First-principles data

Task: estimate the GFN1-xTB (tight binding) result for Ga$_4$N$_3$P [P3m1].
Answer: V/N 16 A^3/atom

Task: estimate the r²SCAN+D3(BJ) result for bromosilane (SiH$_3$Br) [Cmc2$_1$].
Answer: V/N 17 A^3/atom